First-principles data

Compound, Case, Theory, Remark, Result
monoclinic hafnium oxide, "interstitial Ag, charge 0, spin 1/2, about C1 symmetry, nucleus: Hf with 7 O at 2.03 to 2.30 Å, 4.36 Å from the atom with the most spin", DD-PBE0 on HSE06 geometries, this charge is never the stable one, net spin on the atom (in its Voronoi cell) 0.016 electrons
gaseous GeHBr2, name: dibromogermyl radical, G0W0@ωB97X-D3(BJ)//ωB97X-D3(BJ), not checked against measurements, "binding energy of occupied level 7 (counted from the highest, with levels of like energy grouped) 13.0 eV; binding energy of occupied level 8 (counted from the highest, with levels of like energy grouped) 13.0 eV; binding energy of occupied level 9 (counted from the highest, with levels of like energy grouped) 13.5 eV; binding energy of occupied level 10 (counted from the highest, with levels of like energy grouped) 17.5 eV; binding energy of occupied level 11 (counted from the highest, with levels of like energy grouped) 18.1 eV; binding energy of occupied level 12 (counted from the highest, with levels of like energy grouped) 24.2 eV"
"amorphous multicomponent oxide with In, Ga and Zn cations in a mole ratio of 2:1:3", "Ga atom (bonded to 4 O; 3.53 Å from the defect) at interstitial H (charge +1; as a hydroxyl; nearest metals In at 2.7 Å, In at 2.8 Å, Zn at 2.8 Å, Zn at 2.8 Å and Ga at 3.1 Å)", r²SCAN, such values missed their lab check; a learned potential made the glass; includes a lasting rearrangement of the glass, quadrupole coupling C_Q of ⁷¹Ga 15.8 MHz; field-gradient asymmetry η 0.40
first-order saddle point on the gas-phase protolysis pathway from TaHF4 + H2 to TaH2F3 + HF, reaction path with 2S+1 = 1, ωB97X-D3(BJ), -, H-F distance (forming bond) 1.05 Å; H-F Mayer bond order (forming bond) 0.60